First-principles data

Within r2SCAN, S at the Σ5 (310)[001] symmetric tilt grain boundary in fcc Au (most stable site, one solute atom per 0.54 nm²) is found to have a solute-to-nearest-Au distance for the S solute of 2.44 Å, a Bader charge on the S solute atom of -0.34 e and a Voronoi volume of the S solute of 19.2 Å^3.